DFT results

ordered Ga0.5Al0.5N [P4/mmm], (110) slab, 14.5 Å film
functional: PBEsol
ionisation energy: 4.4 eV

Sc, slab model of the (111) surface, about 8 Å thick, with Ti for the outermost Sc
functional: PBEsol
D(E) averaged from about 0.2 eV below to about 0.2 eV above EF: 2.090 states/eV per atom
electron spin polarization in an energy window around EF: 21.85 %
largest single-site spin moment (m_max): 1.247 Bohr magnetons

TaMoN2 [P-3m1], (10-10) slab, 10.0 Å film
functional: PBE
mean nearest-neighbour (NN) spacing: 2.146 angstrom
height difference between the highest and lowest nuclei in the film: 8.800 angstrom
shortest interatomic contact: 2.097 angstrom

InGaMgO4 [R3m], (11-20) surface, 8.4 Å film
functional: PBE0
electron affinity χ: 3.2 eV

ordered Si0.5Sn0.5 [Imm2], (010) slab, 8.4 Å film, hydrogen-capped
functional: BLYP
electron affinity χ: 3.6 eV

L10 FePd, (110) slab, 3.8 Å film
functional: PBEsol
D(E) averaged from about 0.2 eV below to about 0.2 eV above EF: 1.004 states/eV per atom
electron spin polarization in an energy window around EF: -66.39 %
largest single-site spin moment (m_max): 3.034 Bohr magnetons

TiRuTe [F-43m], (110) slab, 4.3 Å film
functional: WC
remark: doubtful: it includes the strain energy of another functional's geometry
surface energy σ: 1.4 J/m2

ordered LiCl0.8Br0.2 [I4/mmm], Br(Cl)^0 center (site 1 of 2), 50-atom cell
functional: PBEsol
mean outward displacement of first-shell atoms from the defect site: 0.084 angstrom
largest displacement of a host atom: 0.119 angstrom

VW [Cmmm]
functional: optB88-vdW
theoretical band gap Eg: 0.0 eV

cristobalite-type GeO2 [P41212], B(Ge) center, 1 in 8
functional: PBEsol+D3(BJ)
M_tot per cell: 1 Bohr magnetons
largest single-site spin moment (m_max): 0.287 Bohr magnetons

ordered Hf0.5Ti0.5O2 [C2]
functional: PBEsol
volume: 13 Å³ per atom

ordered In0.5Ga0.5S0.5Se0.5 [R3m], 2D sheet, 2 layers
functional: r2SCAN+D3(BJ)
remark: doubtful
ionisation energy: 6.4 eV